First-principles data

| crystal | space group | case | functional | remark | result |
|---|---|---|---|---|---|
| surface reaction CH₂CH* → C₂H₂* + H* on the Si-terminated PtSi(011) surface (axes b < a < c) | - | - | harmonic transition-state theory on rev-vdW-DF2 | this method missed its lab check on barriers | log10 of the rate constant of the forward reaction in s⁻¹ at 200 °C -2.0; log10 of the rate constant of the forward reaction in s⁻¹ at 300 °C 0.4; log10 of the rate constant of the forward reaction in s⁻¹ at 400 °C 2.1; log10 of the reverse rate coefficient in s⁻¹ per surface site at 300 °C, for unit coverages of the reacting species 0.3 |
| [Fe(NO₃)(H₂O)₅]⁺ in aqueous solution | - | octahedral, quintet, ligand bound by 1 O; ligand, in any protonation state: nitrate | ωB97M-V/SMD//B3LYP-D4 with no outer waters | - | HOMO energy level (E_HOMO) -8.914 eV; LUMO eigenvalue (state may have diffuse character) 0.409 eV; solvation energy ΔE_solv in implicit solvent -405.7 kJ/mol; μ about the COM 20.51 D |
| HfZrO₄ | P-1 | germanium on the hafnium site, ordered alloy | r²SCAN with HSE06 band edges | - | E_ZPL (hole capture, initial charge -2) 3.51 eV; reorganisation energy λ for hole capture by a centre of charge -2 1.06 eV; average phonon energy ⟨ħω⟩ for hole trapping at a defect of charge -2 66 meV; S (Huang–Rhys, lower bound) for h⁺ capture at q = -2 16.0; classical NMP hole-capture barrier (initial charge state -2) 1.42 eV; full width at half maximum of the emission band at room temperature for hole capture at charge -2 0.67 eV |
| Ge on Sn's site in free-standing monolayer SnSe (puckered) | - | - | dielectric-dependent range-separated hybrid r²SCAN | - | lowest-energy charge state for a mid-gap Fermi level 0.00 e; sole thermodynamically stable charge 0.00 e |
| 8-formula-unit anatase TiO₂ cell containing 2 Sc_Ti and 2 Cl_O | - | minimum-energy configuration among those examined, symmetry P1, at zero applied stress | HSE06 on r²SCAN+rVV10 geometries | not checked against measurements | computed Eg 4.06 eV |
| wurtzite GaN with Er on 50% of the cation sites | - | stress-free, one quasi-random Ga24Er24N48 cell | DFT (PBEsol) | not checked against measurements | ε⊥(0) relative to c at fixed strain 12.80; ε33^S (static) 16.37 |
| polar Pca2₁ phase of HfO₂ with 12.5 cat.% Gd and 12.5 cat.% Ta | - | relaxed lattice parameters and positions (zero stress), one Hf₂₄Gd₄Ta₄O₆₄ SQS, no configurational averaging | DFT (LDA) | not checked against measurements | K_VRH 222 GPa; GH 110 GPa |
| gas-phase reaction FeBr2 → FeBr + Br | - | - | a collision-limit estimate on ωB97M-V//PBE0-D3(BJ) | not checked against measurements; unsure, as CCSD(T) disagrees; a ground state's spin is unsure | upper limit of log10 k∞ (k∞ in s⁻¹) at 200 °C -25.7; upper limit of log10 k∞ (k∞ in s⁻¹) at 300 °C -18.4; upper limit of log10 k∞ (k∞ in s⁻¹) at 400 °C -13.2 |
| bare molybdenum(110) | - | reaction [C6H5N]H* + MoO2Br2 → [C6H5N]MoO2Br* + HBr at a full inhibitor layer of aniline (bound by aniline → C6H6N* + ½ H2; 2.6 per nm²), slab cell with a surface area of 1.54 nm² | optB88-vdW//r²SCAN+rVV10 | not checked against measurements | TS energy relative to separated reactants 0.39 eV; activation barrier relative to the adsorbed state 1.43 eV; reaction energy from the separated reactants to the adsorbed products -0.38 eV; reaction energy to the fully separated products, referenced to the separated reactants 0.05 eV |
| low-density a-InGaZnO₄ model with ρ = 5.24 g·cm⁻³ | - | O atom (bonded to 2 Ga and 2 Zn at 1.82 to 2.20 Å), non-defective cell, melt-quench realization 8 | LAK on r²SCAN geometries | such values missed their lab check; a learned potential made the glass | ¹⁷O C_Q -2.76 MHz |
| gas-phase reaction Ru(acac)2(CO)2 → Ru(acac)(CO)2 + acac | - | acac: acetylacetonate | CCSD(T)//PBE0-D3(BJ) | not checked against measurements | ΔrH(298 K) 319.4 kJ/mol |
| non-crystalline In–Ga–Zn oxide with [In]:[Ga]:[Zn] = 1:2:1 | - | O atom (neighbours Ga at 1.81 Å (which has 4 O), In at 2.10 Å (5 O), In at 2.19 Å (6 O); 2.87 Å from the defect) at an O vacancy (charge +2; the missing O was bonded to 1 In, 1 Ga and 1 Zn; nearest metals Zn at 2.1 Å, Ga at 2.7 Å, In at 2.9 Å, Zn at 3.4 Å and Ga at 3.5 Å), 1 eV line broadening, absolute energy scale set by the measured peak of ZnO | r²SCAN with half a core hole | not checked against measurements; a learned potential made the glass; includes a lasting rearrangement of the glass | X-ray absorption cross-section σ at O K-edge peak 1 of 3 1.07 Mb; peak absorption cross section at the oxygen K edge (2nd peak out of 3) 1.13 Mb; absolute height of the 3rd of 3 oxygen K-edge absorption peaks 0.43 Mb |
| calcium–krypton neutral-atom pair in isolation | - | lowest-lying state found, measured from the free-atom dissociation limit | scalar-relativistic PBE0 | not checked against measurements | V(r = 0.6 Å) 747.8 eV; V(r = 0.7 Å) 469.1 eV; V(r = 0.8 Å) 308.9 eV; V(r = 0.9 Å) 206.7 eV; V(r = 1 Å) 139.0 eV; V(r = 1.1 Å) 95.79 eV |
| gas-phase reaction NbCp(CO)4 → NbCp(CO)3 + CO | - | - | optB88-vdW//PBE0-D3(BJ) | not checked against measurements; a ground state's spin is unsure | ΔrH(298 K) 212.5 kJ/mol |
| amorphous SiO2 with 4.1 OH per nm² | - | reaction aniline → NHPh* + H* (by N-H scission, opening one of the surface's Si-O bonds), 1.45 nm² cell, gas at 10 Pa | transition-state theory on r²SCAN+rVV10 | this method missed its lab check on sticking probabilities; one patch of a glass that a learned potential made; the slab has a lower form; with estimated vibrations | log10 of the first-order pre-exponential factor for reaction of the adsorbed species in s⁻¹ at 250 °C 11.7; log10(k/s⁻¹) from the adsorbed state at 250 °C -5.8 |
| chlorine at the coincidence-lattice interface between the (110) face of Mo and the (001) face of TiN | - | solute at its lowest-energy site, one per 0.84 nm², with TiN strained -1.9% and -4.1% to fit a 12:10 surface-cell match at 26.2° rotation | DFT (r2SCAN) | an idealized interface, with no sites tried inside the TiN | smallest Cl-Mo spacing around the Cl solute 2.37 Å; smallest Cl-N spacing around the Cl solute 2.78 Å; smallest Cl-Ti spacing around the Cl solute 3.20 Å; Bader charge on the Cl solute atom -0.74 e; chlorine solute atomic volume from Voronoi analysis 19.0 Å3 |
| gas-phase dissociative ionization e⁻ + TiCl2(NMe2) → TiCl2 + NMe2⁺ + 2 e⁻ | - | - | ωB97M-V//ωB97X-D3(BJ) | not checked against measurements; unsure, as CCSD(T) disagrees; a ground state's spin is unsure; the ion is taken intact, though it has a lower isomer | thermochemical onset at 0 K 12.17 eV |
| reaction Ir(CH₂CHCH₂)₂* + O* → Ir(CH₂CHCH₂)(CH₂CCH₂)* + OH* on the Ir(211) surface | - | - | rev-vdW-DF2 | this method puts whole depositions too far uphill | reaction energy relative to isolated adsorbed species, without coadsorbate interactions -0.09 eV |
| clean Si(100)-p(2×2) with buckled dimers | - | one impact of a neutral 12 eV He atom, incident along the normal, aimed at a point 0.1 Å from the middle of the widest gap between the top atoms, on a line that passes 2.00 Å from Si 1.4 Å below the top and 0.10 Å from Si 2.7 Å below the top, slab at 0 K | r²SCAN molecular dynamics | one trajectory, not a mean | maximum depth reached by the incident He (zero at the highest slab atom, positive into the slab) 1.70 Å; r_min(projectile–Si) over the trajectory 1.04 Å; maximum Si recoil energy in the slab 3.00 eV |
| 4H-SiC | P6₃mc | fluorine on the carbon site, 4H, hex. C site, net charge +3, excl. free-carrier scattering, orientation avg. | r²SCAN + T-matrix and Boltzmann transport | this method missed its lab check on dopants that give free carriers; the defect's scattering is probably a little low; rough, as it's largely extrapolated to long waves; rough, as a distortion around the defect is nearly unstable | κL at room temperature with 1 × 10²¹ defects/cm³ 65.4 W/m·K |
| isolated neutral Sn–Sn diatomic system | - | lowest-lying state found, central collision (b = 0), energy in the centre-of-mass frame | scalar-relativistic PBE0 | not checked against measurements | r_min at 1 eV 2.067 Å; r_min at 3 eV 1.958 Å; r_min at 10 eV 1.748 Å; r_min at 30 eV 1.509 Å; r_min at 100 eV 1.233 Å; r_min at 300 eV 0.991 Å |
| monoclinic HfO₂ | P2₁/c | sulfur on the oxygen site, net charge +2, at the O lattice position having 3 Hf atoms 2.04 to 2.14 Å away | DFT (r2SCAN) | such values missed their lab check | initial-state ΔBE(O 1s) vs. defect-free crystal (single atom at r = 4.3 Å from defect center) 0.58 eV; initial-state ΔBE(O 1s) vs. defect-free crystal (single atom at r = 4.6 Å from defect center) 0.58 eV |
| bare W(110) | - | dicarbonyl(methylcyclopentadienyl)(nitrosyl)molybdenum adsorbed on a full inhibitor layer of acetylacetone (enol) (bound by Hacac → C5H7O2* + ½ H2; 2.7 per nm²), 1.48 nm² cell | optB88-vdW//r²SCAN+rVV10 | not checked against measurements | molecular E_ads, negative for exothermic adsorption -0.70 eV |
| non-crystalline In–Ga–Zn oxide with [In]:[Ga]:[Zn] = 1:3:2 | - | O atom (bonded to 2 Ga; to 2 Ga and 1 Zn without the defect; 1.47 Å from the defect) at interstitial H (charge -1; as a hydroxyl; nearest metals Zn at 2.2 Å, Ga at 2.5 Å, Ga at 2.7 Å, In at 2.8 Å and Ga at 3.0 Å) | HSE06 on r²SCAN geometries | such values missed their lab check; a learned potential made the glass; it may ionize in a larger cell; metals trap two of the electrons, and in HSE06 such forms are almost never as stable as charge +1; includes a lasting rearrangement of the glass; the sign means little, as η is near 1 | ¹⁷O C_Q -4.96 MHz |
| the gas-phase dissociation MoCl(OMe) → MoCl + OCH3 | - | - | r²SCAN-D4//ωB97X-D3(BJ) | not checked against measurements | bond cleavage energy at 0 K 3.46 eV |
| amorphous In-Ga-Zn oxide (In:Ga:Zn = 1:4:1) | - | Ga atom (bonded to 4 O; 3.14 Å from the defect) at an O vacancy (charge +2; the missing O was bonded to 2 In and 1 Ga; nearest metals Ga at 2.2 Å, In at 2.5 Å, In at 2.6 Å, Ga at 3.1 Å and In at 3.4 Å) | DFT (r2SCAN) | such values missed their lab check; a learned potential made the glass | ⁷¹Ga quadrupole coupling constant (C_Q) 28.5 MHz; asymmetry parameter of the nuclear quadrupole interaction 0.65 |
| gas-phase ligand exchange MoCp(CO)2(NO) + AlCl3 → MoCl(CO)2(NO) + AlCpCl2 | - | - | r²SCAN-D4//ωB97X-D3(BJ) | not checked against measurements | TS enthalpy at 298 K relative to separated reactants (singlet pathway, step 1 of 2) 26.3 kJ/mol |
| the Σ13 (001) twist grain boundary in fcc Al | - | - | RPBE | not checked against measurements | work of separation of the interface 1.38 J/m² |
| graphite(0001) | - | one impact of a neutral 36 eV Ar atom, incident along the normal, on a line that passes 0.70 Å from C at the top and 0.72 Å from C at the top, slab at 0 K, at the moment of the greatest force on the projectile | DFT (r2SCAN) | not checked against measurements; one trajectory, not a mean | potential energy V (zero for the slab at rest with the projectile far away) 16.78 eV |
| L10 CuAu | P4/mmm | r2SCAN structure | r²SCAN + Boltzmann transport with a constant relaxation time | this method missed its lab check on Hall coefficients for a constant mean free path; the lattice has imaginary phonons at 295 K in one or more functionals | initial slope dρ_H/dB of the ordinary Hall resistivity for B ∥ a at 295 K (negative if electron-like) -0.595 ×10⁻¹⁰ m³/C; ordinary weak-field Hall coefficient at 295 K with the field along the c axis (negative for electron-like carriers) -0.315 ×10⁻¹⁰ m³/C; ordinary ⟨RH⟩ (295 K, B → 0, orientation average) -0.502 ×10⁻¹⁰ m³/C |
| clean (111) surface of copper | - | surface Cu atom (bonded to 9 Cu, and to Zn of the adsorbate; level with the adsorbate-free surface's top heavy atom; one of 3 alike) beside intact adsorbed ZnCl2, 1.14 nm⁻² coverage | PBEsol ΔSCF on r²SCAN+rVV10 geometries | its lab check passed, but had no case like this; at best metastable, as a reacted form is lower | EB(Cu 2p3/2) (EF = 0, calibrated to one experimental line) 932.71 eV; ΔBE(Cu 2p3/2) vs. the substrate peak -0.10 eV |
| aqueous cleavage of the Si-O bond of SiF2-O in the ring SiF2O(SiH2O)4 (a cluster model of SiO2) by water | - | 3 additional explicit water molecules, pure water, associative mechanism | ωB97M-V/SMD//B3LYP-D4 | this method missed its lab check | Gibbs energy of activation at 25 °C taken as the largest increase from the reactants or any preceding minimum 41.0 kJ/mol; log10 of the Eyring rate constant per bond (s⁻¹) in pure water at 25 °C 5.6 |